First-principles data

A film, in (010) orientation, of Au6Ag5Sn (about 9 Å thick ({11-20} on the underlying hexagonal axes), with Cu for the outermost Ag) was studied in GGA-PBEsol, where its E_vac − E_F equals 4.77 eV.
Within N12, the (001) surface of Pd3AgZn in C2/m (21.1 Å film) is found to have an E_vac − E_F of 4.15 eV.
Within HSE, monoclinic Ba4AuAg2 (010) in C2/m, no. 12 (12.0 Å film) is found to have an E_vac − E_F of 2.44 eV.
Within r²SCAN, the (001) surface of MgHfSb in P4/nmm (14.7 Å film) is found to have an E_vac − E_F of 3.82 eV.
Within r²SCAN, tetragonal Zr2PtNi2 (100) in P4/mbm, no. 127 (3.4 Å film) is found to have an E_vac − E_F of 4.07 eV.
Within r2SCAN+D3(BJ), the (11-20) surface of Ti6WO12 in R-3 (9.0 Å film) is found to have an E_vac − E_F of 3.79 eV.
hexagonal Ni3In (10-10) in P63/mmc, no. 194 (4.6 Å film) was studied in GGA-PBEsol, where its E_vac − E_F equals 4.52 eV.
orthorhombic neptunium (001) (5.9 Å film) was studied in LDA+SOC, where its E_vac − E_F equals 3.19 eV.